Simulation summary

## Ta4GeB2As (No. 187)
r2SCAN meta-GGA results
compression modulus: 208 GPa

## YSc2Ni (No. 63)
r2SCAN meta-GGA results
magnetic moment per atom: 0.28 μB/atom